DFT results

Within r2SCAN+SOC, hole transport in scandium orthotantalate (Pnc2, #30) is found to have a S (900 K, doping 1e+18 cm⁻³) of 878 μV/K, a S (900 K, doping 1e+19 cm⁻³) of 680 μV/K, a S (900 K, doping 1e+20 cm⁻³) of 482 μV/K and a S (900 K, doping 1e+21 cm⁻³) of 284 μV/K.
Within r²SCAN, Ga2AuCuO4 (P-6m2, #187) (temperature: 300 K) is found to have an a-axis κ_ph within one 100 nm crystallite of 12 W/m·K, a lattice contribution to the thermal conductivity along b within one grain of size 100 nm of 12 W/m·K and an intragrain lattice thermal conductivity along c for a grain size of 100 nm of 8.3 W/m·K.
CuSr2O2F (R-3m, #166) was studied in r²SCAN (remark: without LO-TO splitting), where its ω_max(Γ) equals 644 cm^-1.
Within r2SCAN+SOC, hole transport in NbTaLi2O6 (R3, #146) is found to have a S (300 K, doping 1e+18 cm⁻³) of 705 μV/K, a S (300 K, doping 1e+19 cm⁻³) of 508 μV/K, a S (300 K, doping 1e+20 cm⁻³) of 321 μV/K and a S (300 K, doping 1e+21 cm⁻³) of 176 μV/K.